Crystal, Symmetry, System, observed, Functional, Remark, Result
VTi10Sb5, C2, "neutral Ti vacancy (Vac_Ti) (15-fold site), 32-atom supercell", -, GGA-PBEsol, -, DOS within ~0.4 eV of E_F 1.060 states/eV per atom
Fe2Co2PtNi, P-3m1, "(11-20) surface, 8.1 Å film", -, r2SCAN+rVV10, -, total magnetic moment per atom 1.85 μB per atom
SnNiSc, -, "slab model of the (100) surface, thickness ~10 Å, In replacing the outermost Sn atoms", -, HSE06, -, computed bandgap energy 0.00 eV
Ba2LaFeO6, Fm-3m, "K substituting for Ba, 1 in 8", -, GGA-PBEsol, not the ground state, computed largest gap near E_F 0.512 eV; computed E_LUMO − E_HOMO 0.000 eV
ZnMoO4, P2/c, "Pd substituting for Zn, 1 in 4", -, GGA-PBEsol, "doubtful: the moment doesn't fit the electron count, so bands are partly filled on this k-mesh", total spin moment per cell 1.781 Bohr magnetons; largest single-site spin moment (m_max) 0.909 Bohr magnetons
AlSc7N8, P2/m, "O-on-N substitution (O_N) (site 3 of 4), 1/16 substitution", -, GGA-PBEsol, -, energy of substitution -3.20 eV
HfV6P4, P-6m2, -, -, r2SCAN+SOC, -, DOS within ~0.4 eV of E_F 0.786 states/eV per atom
ZrTeHI, -, "Sb-on-Te substitution (Sb_Te) in a sheet, 1/9 substitution", -, r2SCAN+rVV10, doubtful, work function φ 4.14 eV
Hg3Zn3Se2Te4, Cm, "neutral Se-on-Te antisite (next to 3 Hg and 1 Zn), 36-atom cell, from the pure elements", -, GGA-PBEsol, -, energy of formation -0.26 eV
Ti2GeO6, P42/mnm, "(001) face, 4.4 Å thick", -, HSE06, -, computed bandgap energy 2.90 eV
BeZn4S5, R3m, "(11-20) surface, 5.6 Å film", -, r2SCAN+D3(BJ)-ATM, -, ionization potential (IP) 6.37 eV
PdCa2H4, I4/mmm, -, -, PET-OMAD-S (machine-learned potential), -, V/N 12.0 Å³/atom
ZnNi4Y2As3, P-4m2, "neutral Ni self-interstitial (Ni_i), 30-atom supercell", -, HSE06, -, DOS within ~0.4 eV of E_F 0.341 states/eV per atom
Ba2CaS3, P-3m1, "Na substituting for Ba, 1 in 8", -, GGA-PBEsol, -, energy of substitution 3.64 eV
zircon-type VLuO4, -, "Fe-on-vanadium substitution (Fe_V), 1/6 substitution", undoped VLuO4 (I41/amd): band gap 3.8 eV (single crystal), SCAN0, -, computed largest gap near E_F 3.261 eV; computed E_LUMO − E_HOMO 3.261 eV; total spin moment per cell 3 Bohr magnetons; largest single-site spin moment (m_max) 2.469 Bohr magnetons
BaNiSe2O8, R-3, "neutral O vacancy (4-fold site), 36-atom cell", -, HSE06, -, computed largest gap near E_F 4.379 eV; computed E_LUMO − E_HOMO 4.379 eV; total spin moment per cell 6 Bohr magnetons; largest single-site spin moment (m_max) 1.778 Bohr magnetons